Calculated properties

Li3CeSb2 [P-3m1] by r2SCAN -> largest spin moment on one atom 1.043 μB
Sr2Cu3Al6 [P-62m], (10-10) surface, 13.4 Å film by r2SCAN+D3(BJ)-ATM -> surface energy 1.06 J/m²